DFT results

Formula & System & Theory & Remark & Result \\
\hline
surface step [AlH$_{2}$(Me-amd)]_ads → [AlH$_{2}$]_ads + [Me-amd]_ads on the Rh(111) facet & Me-amd: N,N'-dimethylacetamidinate & harmonic transition-state theory on optB88-vdW//rev-vdW-DF2 & the same calculation in rev-vdW-DF2 missed its lab check on barriers & log10 of the fraction of gas-phase collisions with the surface that lead to reaction at 300 °C 0.0 \\
decomposition of HCOOH* to COOH* + H* over Mo(110) in the presence of coadsorbed cyclopentadienyl (Cp) at 2.3 nm⁻² & surface cell area 1.75 nm² & harmonic transition-state theory on optB88-vdW//rev-vdW-DF2 & the same calculation in rev-vdW-DF2 missed its lab check on clean surfaces' barriers; any barrier to entering the layer is left out & log10(reaction probability per collision from the gas) at 300 °C, site blocking by the layer ignored 0.0 \\